Simulation summary

[r2SCAN on r2SCAN+rVV10 geometries] clean surface of InGaZnO4 in the amorphous phase, C atom (in CH3; bonded to 3 H, and to In of the surface) of reacted ZnMe2 (split into CH3Zn (on O) and CH3 (on In)), adsorbate coverage of 0.86 per nm² (remark: one small patch, and a learned potential made the glass; other products may be lower): Q_Bader of C (ground state) = -0.39 e, Bader charge of C with the core hole (hole charge included) = -1.22 e, adsorbate's uptake of Bader electrons in response to core ionisation (overstates the charge transfer) = 0.43
[r2SCAN+rVV10] non-crystalline SiO2 carrying 4.1 OH per nm² of surface, Hf atom (bonded to 4 O, and to O of the surface) of intact adsorbed Hf(OMe)4, adsorbate coverage of 0.69 per nm² (remark: one small patch, and a learned potential made the glass; the surface is metastable, as it has a lower form): length of the shortest hafnium–oxygen bond = 1.89 angstrom, distance from Hf to its farthest bonded O neighbor = 2.10 angstrom, d(Hf–O_surf) = 2.35 angstrom, perpendicular height above the outermost heavy atom of the adsorbate-free substrate = -0.6 angstrom